Computed values

Within DFT (r2SCAN), La3Pd2CuIn3 (P-62m) is found to have a magnitude of C_Q(Pd) of 244 MHz, a frequency of the uppermost Pd NQR line of 73.2 MHz, a V_zz(Cu) of -0.45 ×10²¹ V/m², a Cu-site field-gradient asymmetry parameter of 0.00, a magnitude of C_Q(Cu) of 2.39 MHz and a frequency of the uppermost Cu NQR line of 1.20 MHz.

tetragonal TiRhIrGe (No. 119) was studied in DFT (r2SCAN), where its number of electrons in occupied 4s states per Ge atom equals 1.4, its Ge 4s-band center vs. E_F (occupied states) equals -10.38 eV, its number of electrons in occupied 4p states per Ge atom equals 3.0 and its Ge 4p-band center vs. E_F (occupied states) equals -5.00 eV.

orthorhombic SrZnGa₂Si (No. 44) was studied in DFT (r2SCAN), where its real part of the relative permittivity at 633 nm equals 8.2 and its imaginary relative permittivity (2nk) at 633 nm equals 24.

Within r2SCAN+rVV10, orthorhombic NpHfSe₄ (No. 74) is found to have a net magnetization of 0.00 μB per atom.

monoclinic AgBi₂F₈ (No. 12) was studied in DFT (r2SCAN), where its effective mass of holes in a direction inclined at 11° to [101] equals 2.3 m0, its b-axis hole mass m_h,b equals 4.0 m0 and its effective mass of holes in a direction inclined at 15° to [101̄] equals 12 m0.

monoclinic Cu₂SbF₈ (No. 12) was studied in r2SCAN+U, where its magnitude of C_Q(Sb) equals 116 MHz and its frequency of the uppermost Sb NQR line equals 34.2 MHz.

orthorhombic Ag₄Zn₂Ga (No. 65) was studied in DFT (r2SCAN), where its real part of the relative permittivity at 633 nm equals -5.7 and its imaginary relative permittivity (2nk) at 633 nm equals 17.

K4V2O3(SO4)4 (P-1) was studied in DFT (r2SCAN), where its K/μ equals 2.22, its longitudinal elastic wave velocity (v_l) equals 3.75 km/s, its transverse speed of sound equals 1.99 km/s, its average elastic wave velocity v_m equals 2.22 km/s, its Debye characteristic temperature equals 267 K and its theoretical minimum κ_L equals 0.70 W/(m·K).

Within r2SCAN+rVV10 shifted to the HSE06 gap, triclinic C₁₃H₁₃ClN₄O (No. 2) is found to have an optical absorption edge at 1 μm⁻¹ (direct transitions only) of 3.59 eV, a computed absorption edge offset above E_g of 0.01 eV, an optical absorption edge at 10 μm⁻¹ (direct transitions only) of 3.80 eV, an α_dir(589 nm) of 0.00 per μm and an ideal PCE at 0.5 μm absorber thickness (direct transitions only) of 0.9 %.

orthorhombic ScMg₃Pt₃ (No. 65) was studied in DFT (r2SCAN), where its ε_2 at 0.5 eV excluding the intraband (Drude) term equals 73, its ε_2 at 0.75 eV excluding the intraband (Drude) term equals 48, its ε_2 at 1 eV excluding the intraband (Drude) term equals 35, its ε_2 at 1.25 eV excluding the intraband (Drude) term equals 28, its ε_2 at 1.5 eV excluding the intraband (Drude) term equals 22 and its ε_2 at 2 eV excluding the intraband (Drude) term equals 12.

Within r2SCAN shifted to the HSE06 gap, orthorhombic CaLaGa₃O₇ (No. 35) is found to have an a-axis refractive index at 589 nm of 1.81, an index of refraction along b at a wavelength of 589 nm of 1.85 and a refractive index at 589 nm for light polarized along c of 1.86.

tetragonal Rb₂TlIrO₄ (No. 119) was studied in hybrid DFT (HSE06), where its computed VBM–CBM gap equals 1.26 eV.